Simulation summary

compound	symmetry	case	observed	method	result
Li$_2$BeSiTe$_4$	P1, No. 1	-	-	HSE06	calculated E$_g$ 1.20 eV
Ga$_2$CO	R$\bar{3}$m, No. 166	-	-	MACE-MPA-0 (machine-learned potential)	atomic volume 11.6 Å^3/atom
Ag$_2$CoSnS$_4$	I$\bar{4}$, No. 82	(001)-plane biaxial strain: -1%	-	MACE-MPA-0 (machine-learned potential)	strain energy E$_s$ 0.609 meV/atom; average in-plane stress (tensile positive) -0.434 GPa
TiFePd$_2$	I4/mmm, No. 139	-	-	EAM (force field)	elastic modulus C$_{44}$ 68.09 GPa; ν (Hill average) 0.375; polycrystalline P-wave velocity 4.864 km/s; transverse elastic wave velocity in the polycrystal 2.176 km/s; Debye temperature Θ$_D$ from the average sound velocity 297.6 K
SrMgSSe	R3m, No. 160	-	-	PBEsol	Hill-averaged shear modulus G$_H$ 32.12 GPa; Hill Young's modulus E$_H$ 81.42 GPa; elastic modulus C$_{11}$ 95.60 GPa; elastic modulus C$_{12}$ 39.82 GPa; elastic modulus C$_{13}$ 37.91 GPa
K$_3$Ag$_3$SbAs	R3m, No. 160	at a pressure of 4.5 GPa	-	r²SCAN	atomic volume 25.7 Å^3/atom
cubic barium zirconate	Pm$\bar{3}$m, No. 221	(110) in-plane biaxial strain of -3%, no out-of-plane cell relaxation	-	HSE06	electron effective mass m* 0.46 m0
krypton (Kr)	Fm$\bar{3}$m, No. 225	at a pressure of 2 GPa	Kr (solid, Fm-3m) at ambient pressure: band gap 11.7 eV	HSE06+D3	calculated E$_g$ 8.85 eV
molybdenum hexafluoride (MoF$_6$)	P$\bar{3}$1m, No. 162	at a pressure of 1.5 GPa	-	HSE06+D3	calculated lowest direct bandgap 6.039 eV
AuAg	P21/m	-	-	PBEsol	density of states N(E) averaged over approximately E$_F$ ± 0.2 eV 0.260 states/eV per atom; mean Fermi speed 11.57 10⁵ m/s; Hill-averaged shear modulus G$_H$ 36.46 GPa; Hill Young's modulus E$_H$ 100.9 GPa; ν (Hill average) 0.384; polycrystalline P-wave velocity 3.583 km/s
PtPdSi	Amm2, No. 38	+3% [100] uniaxial strain	-	PET-OMat-S (machine-learned potential)	strain energy E$_s$ 4.019 meV/atom; uniaxial stress (tension positive) 3.061 GPa
Ba$_2$NiO$_3$F	P4/nmm, No. 129	-	-	r²SCAN	formation energy from the elements -2.53 eV per atom